thallium gallium fluoride (Tl3GaF6) (Fm-3m, No. 225) by r2SCAN+rVV10 → volume 17.7 Å³/atom
Li4CoMn3(PO4)4 (Pm, No. 6) by r2SCAN+U → volume 10.6 Å³/atom